Calculated properties

Q: What does DD-PBE0 on HSE06 geometries give for V(N) in aluminum nitride (charge +2, spin 1/2, about C3v symmetry, nucleus: Al with 3 N at 1.82 Å, 3.66 Å from the atom with the most spin) (remark: the isotropic part lacks core polarization)?
A: The ²⁷Al isotropic hyperfine coupling constant is -8.35 MHz and the ²⁷Al dipolar hyperfine coupling b (A∥ = a_iso + 2b) is 2.59 MHz.

Task: estimate the PBEsol on HSE06 geometries result for P(Al) in α-aluminum oxide (charge -1, spin 1/2, about C3 symmetry, nucleus: Al with 6 O at 1.85 to 1.99 Å, 4.62 Å from the atom with the most spin, mean of 3 alike) (remark: the isotropic part lacks core polarization).
Answer: ²⁷Al isotropic hyperfine coupling constant 3.31 MHz and ²⁷Al dipolar hyperfine coupling b (A∥ = a_iso + 2b) 0.39 MHz